{"compound": "Y4FeCl4", "space_group": "C2/c", "method": "r2SCAN+rVV10", "net magnetic moment μ [μB/atom]": 0.00}
{"compound": "Ca2ZnZrS5", "space_group": "Cmc21", "method": "DFT (r2SCAN)", "G-modulus [GPa]": 28.9, "Young's modulus [GPa]": 71.1, "Poisson coefficient": 0.23, "mass density [g/cc]": 3.41, "bulk modulus B [GPa]": 40.1, "universal elastic anisotropy index": 0.92}
{"compound": "CaIr2Ge2", "space_group": "I4/mmm, No. 139", "method": "hybrid DFT (HSE06)", "computed electronic band gap [eV]": 0.00}
{"compound": "CaAgCoF6", "space_group": "Cc", "method": "r2SCAN+U", "energy separation to the next valence band of the same spin [eV]": 0.01}